| Crystal | Symmetry | Case | Theory | Remark | Result |
|---|---|---|---|---|---|
| the reaction Hf(N(CH3)2)3(Cp)* → Hf(N(CH3)2)3* + (Cp)* on Hf/N-terminated HfN(100) | - | - | harmonic transition-state theory on RPBE//rev-vdW-DF2 | a much lower path may exist; only an estimate, as no saddle converged | log₁₀(k_−1/s⁻¹), reverse step, per site with θ = 1 for each reacting adsorbate, T = 300 °C -9.1; log10 γ at 300 °C, γ = reaction probability per gas-surface collision -23.5 |
| van der Waals heterobilayer of PtS₂ on GaS, antiparallel, sliding AbbA BaC → AbbA CbA | - | stacking order: bottom → top, anions: uppercase, in-plane lattices: strained to match | optB86b-vdW | not checked against measurements; this method probably binds layers somewhat too strongly | interlayer binding energy (in AbbA CbA stacking) 20.79 meV/Å²; sliding barrier out of AbbA CbA stacking 21.11 meV per unit cell; sliding barrier per area (out of AbbA CbA stacking) 1.916 meV/Å²; sliding energy barrier from AbbA BaC stacking 12.52 meV per unit cell |
| polar orthorhombic (Pca21) ZrO₂ with Sr on 6.25% of the cation sites and compensating vacancies on 3.12% of the O sites | - | (111) growth plane, 0% biaxial strain, disorder represented by a single quasi-random Zr₃₀Sr₂O₆₂ supercell | r2SCAN+rVV10 | - | average bond distance of Sr to its bonded neighbors 2.455 Å |
| polar orthorhombic (Pca21) HfO2 with Sc on 6.25% of the cation sites and compensating vacancies on 1.56% of the O sites | - | (001) film at +1% biaxial strain, one quasi-random Hf30Sc2O63 cell, uniform polarization reversal through the tetragonal structure | r²SCAN | not checked against measurements; the tetragonal structure is distorted | E_reversed − E_initial (dopants fixed in place) 6.1 meV per formula unit; Ps = ΔP/2 along the c axis 45.2 μC/cm2 |
| the reaction Mo(PhMe)2(g) + 20 CH3CH(CH3)OH(g) → Mo(s) + 20 CH3C(CH3)O(g) + 14 CH4(g) | - | - | optB88-vdW//rev-vdW-DF2 | this method missed its lab check, putting depositions too far uphill | E_elec(products) − E_elec(reactants) -1.23 eV; free energy of reaction, ΔGr, at 200 °C and a partial pressure of 1 bar for each gas -14.00 eV; free energy of reaction, ΔGr, at 300 °C and a partial pressure of 1 bar for each gas -16.26 eV; free energy of reaction, ΔGr, at 400 °C and a partial pressure of 1 bar for each gas -18.51 eV |
| the reaction Sc(Me-amd)3* → Sc(Me-amd)2* + Me-amd* on Al/Sc-terminated Al3Sc(111) precovered with 6.9 CH3 per nm² | - | 2.03 nm² cell, Me-amd: N,N'-dimethylacetamidinate | r2SCAN+rVV10//rev-vdW-DF2 | the same calculation in rev-vdW-DF2 missed its lab check on clean surfaces' barriers; the layer rearranges into a higher form than its reference, and a lower one may exist; no saddle, and the path may rise further | activation energy along the proposed path, from the adsorbed reactant 1.19 eV; barrier along the proposed path, relative to the gas-phase reactant 0.26 eV |
| INT2 of the aqueous F⁻ cleavage of the Si–N bond in the Si(OH)₃–NHSiH₃ silicon nitride model cluster | - | 2 further explicit waters, etchant at 1 mol/L, associative path; at this point: adduct | ωB97M-V/SMD//B3LYP-D4 | - | Wiberg bond index of the Si–N bond to the leaving group 0.40; intrinsic atomic orbital partial charge on the central silicon atom 1.89 e; leaving-nitrogen IAO charge -0.97 e; Wiberg bond order of the new Si–F bond 0.51 |
| amorphous Ga-Zn-O with Ga:Zn = 2:1 | - | Ga atom (bonded to 4 O; to 5 O without the defect; 2.28 Å from the defect) at an O vacancy (charge +2; the missing O was bonded to 2 Ga and 1 Zn; nearest metals Ga at 2.3 Å, Zn at 2.3 Å, Ga at 2.4 Å, Ga at 3.1 Å and Ga at 3.4 Å) | HSE06 on r2SCAN geometries | such values missed their lab check; a learned potential made the glass | ⁷¹Ga C_Q -20.6 MHz |
| the reaction Ti(CH2)(CH3)* → Ti(CH3)* + CH2* on Si/Ti-terminated C54-TiSi2(131) (axes a < b < c) | - | - | optB88-vdW//rev-vdW-DF2 | the same calculation in rev-vdW-DF2 missed its lab check; the saddle has no imaginary mode on a rigid slab | reaction barrier measured from the adsorbed reactant 0.61 eV |
| wurtzite-type AlN with magnesium substituted on 8.33% and hafnium on 8.33% of the cation sites | - | (0001) layer under equibiaxial strain of -2%, one Al₄₀Mg₄Hf₄N₄₈ special quasi-random cell, domain-wall-free polarity inversion through the h-BN-like layered structure | HSE06 on r2SCAN+rVV10 geometries | not checked against measurements | switching barrier Eb 473.0 meV per formula unit |
| HfO₂ | P2₁/c, No. 14 | cleavage along the (101) plane, baddeleyite polymorph, lattice parameters a < b < c, monoclinic angle 100°, split between atomic planes spaced by 1.10 Å to give two oxygen-terminated surfaces | r²SCAN | - | tensile stress across the cleavage plane when rigidly opened by 1.05 Å 27.7 GPa; tensile stress across the cleavage plane when rigidly opened by 1.4 Å 19.1 GPa; tensile stress across the cleavage plane when rigidly opened by 1.9 Å 10.3 GPa; tensile stress across the cleavage plane when rigidly opened by 2.6 Å 4.04 GPa; tensile stress across the cleavage plane when rigidly opened by 3.6 Å 1.05 GPa |
| amorphous mixed oxide of indium, gallium and zinc in the atomic proportions 4:1:1 | - | O atom (bonded to 2 In and 1 Ga; 2.87 Å from the defect) at interstitial H (charge +1; as a hydroxyl; nearest metals In at 2.5 Å, In at 2.5 Å, In at 2.8 Å, In at 3.0 Å and In at 3.3 Å) | HSE06 on r2SCAN geometries | such values missed their lab check; a learned potential made the glass | ¹⁷O NMR quadrupolar coupling parameter C_Q 4.57 MHz |
| InAlP2 (P-4m2) with Se on 3.12% of the P sites (6.8×10²⁰ cm⁻³) | - | ordered alloy, periodic array of neutral dopants, at the undoped r2SCAN lattice, no spin-orbit coupling | TASK on r2SCAN geometries | not checked against measurements | VBM shift upon doping, with host-core alignment -0.058 eV; Bloch spectral weight of the VB edge 99 %; Se character of the VBM 1.4 %; ΔEC on doping (host-core aligned) -0.072 eV; Bloch character retained by the conduction band edge 95 %; selenium character of the conduction band edge 2.0 % |
| bixbyite In₂O₃ | Ia-3, No. 206 | substitutional Tc on the In site (Tc_In), charge +2, spin 1, on the In site with 6 O at a mean 2.19 Å, about C2 symmetry, nucleus: Tc with 6 O at 1.90 to 2.13 Å, part of the defect and with the most spin | PBEsol on HSE06 geometries | transition-metal guests' couplings missed their lab check; the orbital term is left out, and may be large | isotropic ⁹⁹Tc hyperfine coupling a -179 MHz; ⁹⁹Tc dipolar hyperfine constant b (A∥ = a + 2b) 37.6 MHz |
| α-cristobalite SiO2(101) with 2.4 OSiMe3 and 2.4 OH per nm² | - | W atom (in a molecule with no bond to the surface; bonded to 4 N) of intact adsorbed W(NtBu)2(NMe2)2, coverage 0.61 per nm² | r2SCAN on r2SCAN+rVV10 geometries | one of several forms of this termination | atoms-in-molecules (AIM) charge on W in the ground state 2.41 e; QTAIM charge of W in the presence of the core hole, including the hole's charge 2.14 e; Bader electron gain ΔN of the adsorbate in response to core ionization (overestimates the transferred charge) 0.05 |
| SiBr₂(ads) → SiBr(ads) + Br(ads) on NbSi₂(10-12) (Si termination, Si precoverage 15.6 nm⁻²) | - | slab area 1.53 × 10⁻¹⁴ cm² per cell | r2SCAN+rVV10//rev-vdW-DF2 | the same calculation in rev-vdW-DF2 missed its lab check on clean surfaces' barriers; the surface itself rearranges; the layer rearranges into a lower form than its reference; an adsorbed state may be short-lived; the layer has a lower arrangement that the search missed; the layer is metastable | reverse barrier referenced to the products adsorbed separately 0.91 eV |